Formula & Case & Theory & Remark & Result \\
\hline
amorphous InGaZnO4 with 6.9 OH per nm² & reaction [C4H9S]* + Ru(tmm)(CO)3 → [C4H9S]Ru(tmm)(CO)2* + CO (Ru(tmm)(CO)3 = tricarbonyl(trimethylenemethane)ruthenium) at a full inhibitor layer of butanethiol (bound by BuSH + OH* → C4H9S* + H2O; 5.2 per nm²), less one molecule per cell,, 1.16 nm² cell & optB88-vdW//r2SCAN+rVV10 & not checked against measurements; one patch of a glass that a learned potential made; the separated products may be too high; the slab has a lower form & ΔE, separated reactants → separated products 1.01 eV \\
CH$_{3}$CCH(ads) → CH$_{3}$CC(ads) + H(ads) on Al-terminated Al$_{3}$Ti(110) & - & r2SCAN+rVV10//rev-vdW-DF2 & not checked against measurements & Δ$_{r}$E for separately adsorbed species 0.60 eV \\